First-principles data

## monoclinic HfO2, (V_O + C_O) complex, charge -1, spin 1/2, on the O site with 4 Hf at a mean 2.20 Å and the O site with 3 Hf at a mean 2.08 Å, about C1 symmetry, nucleus: Hf with 6 O at 2.09 to 2.29 Å and 1 C at 2.17 Å, 6.12 Å from the atom with the most spin
PBEsol on HSE06 geometries results
remark: hardly checked against measurements for such a metal; the orbital term is left out, and may be large; the isotropic part lacks core polarization
isotropic ¹⁷⁷Hf hyperfine coupling a: 28.2 MHz
axial ¹⁷⁷Hf hyperfine coupling b (A∥ = a + 2b): 1.39 MHz